DFT results

formula & case & functional & remark & Ru-C bond length in the transition state (breaking bond) [Å] & length of the forming C-O bond in the transition state [Å] & ν‡ (magnitude of the imaginary frequency, fixed slab) [cm^-1] & net Bader charge on the adsorbate in the activated complex [e] & ZPE correction to the forward barrier [eV] \\
\hline
reaction Ru(dmbd)(CO)3* + O* → Ru(CO)3* + CH3C(CH2)C(CH3)CH2O* on Ru(10-15) & dmbd: 2,3-dimethylbutadiene & rev-vdW-DF2 & the barrier may be far too high, as the path may not begin at the reactant's lowest pose & 2.60 & 1.88 & 486 & -1.75 & -0.04 \\